[r2SCAN meta-GGA] chromium manganese sulfide Cr3MnS4 in P2/m (remark: not the ground state): electronic density of states near the Fermi level (within about 0.2 eV) = 0.552 states/eV per atom, spin polarization around the Fermi energy = -6.63 %, maximum site-projected spin moment = 3.690 μB